## Ba7In3O2 (space group I4/mmm)
r2SCAN meta-GGA results
volume: 36.2 Å³/atom

## ordered CdSiAs1.5P0.5 (space group C2, monoclinic)
r2SCAN+rVV10 results
volume: 23.0 Å³/atom

## ZnGeAsP (space group Cc)
r2SCAN meta-GGA results
volume: 21.2 Å³/atom

## GaBeCuSe3 (space group Cm, monoclinic)
HSE06+D3 results
volume: 19.5 Å³/atom